First-principles data

[rVV10] GeSSe (P21/c, no. 14) (remark: doubtful): direction-averaged hole mass mh (harmonic mean) = 0.632 m₀
[AM05] Ba2AlO3Cl (P4/nmm, no. 129): direction-averaged hole mass mh (harmonic mean) = 1.495 m₀
[DFT (r2SCAN)] CdZn3Se3Te (Cm, no. 8) (remark: doubtful): direction-averaged hole mass mh (harmonic mean) = 0.320 m₀
[DFT-LDA] CsMgRhCl6 (P312, no. 149) (remark: doubtful): direction-averaged hole mass mh (harmonic mean) = 4.645 m₀